When Ta₁₂Pt₂AgAl (space group P2/m) is calculated with DFT (PBE), the Ta-site bond length averaged over the 14 nearest neighbours is 3.025 Å.